Simulation summary

When Eu2RuRhGe2 (space group Pmc21) is calculated with PBE+U, the magnetic moment per atom is 2.38 μB/atom.
When K3Ni2Nb3O12 (space group P31m) is calculated with r²SCAN, the magnetic moment per atom is 0.30 μB/atom.